compound & symmetry & system & method & result & experiment \\
\hline
Cd4TeS3 & P-43m & - & DFT-r2SCAN & high-frequency dielectric constant ε$_∞$ (r2SCAN) 6.12 & - \\
ThIr3 & Pm-3m & - & DFT-r2SCAN & magnetization M 0.0 μB per atom & - \\
S$_6$Sb$_3$Y & No. 11 & neutral antimony vacancy & r2SCAN+rVV10 & change in net magnetic moment per vacancy 0.00 μB & - \\
Cu$_2$InTe$_3$ (copper indium telluride) & No. 9 & - & r2SCAN+rVV10 & formation energy per atom -0.2 eV/atom & - \\
Ag2HgGeS4 & Pc & (010) surface, atoms: as cut & r2SCAN+rVV10 & IE (semilocal DFT) 5.47 eV; χ (semilocal DFT) 4.61 eV & - \\
B$_{16}$Co$_{15}$Sb & No. 8 & - & DFT-r2SCAN & formation energy per atom -0.1 eV/atom & - \\
Cd2Zn2Te3Se & C2 & - & r2SCAN+rVV10, without spin-orbit coupling, over all directions & m$_e$* 0.11 m_0 & - \\
Zn8Ge4Si4BiP15 & P1 & (-111) surface & DFT-r2SCAN & surface energy 0.9 J/m² & - \\
Ca4TiN4 & P-1 & - & DFT-HSE06 & formation energy per atom -1.2 eV/atom & - \\
pyrochlore La2Hf2O7 & Fd-3m & interstitial Ni & r2SCAN, against HSE06's band edges & position of the defect's donor level below E$_{CBM}$ 2.45 eV; acceptor energy level E$_A$ measured from the top of the valence band 4.94 eV; depth ΔE of the deepest defect level from the closer of E$_c$ and E$_v$ 2.93 eV & - \\
Ag2ZnSiTeSe3 & Cm & - & r2SCAN+rVV10 & shear elastic modulus 16 GPa; Young's modulus E 44 GPa & - \\
BaGe2 & Pnma & - & DFT-HSE06 & calculated bandgap energy 1.0 eV & band gap 1.0 eV (orthorhombic) \\
β-nickel oxalate & - & - & r2SCAN+U & shear elastic modulus 48 GPa; Young's modulus E 116 GPa & - \\
Fe$_3$Co$_2$ intermetallic & No. 166 & - & DFT-r2SCAN & average volume per atom 11 A^3/atom & - \\
La2Cu9In3 & Pnnm & (010) surface & DFT-r2SCAN & surface energy 1.1 J/m² & - \\
AgMg$_2$InSe$_4$ (silver magnesium indium selenide) & No. 8 & - & DFT-r2SCAN & crystal density 4.50 g/cm^3; formation energy ΔE$_{cp}$ relative to the most competing phases 27 meV/atom; cohesive energy E$_c$ 3.33 eV/atom & - \\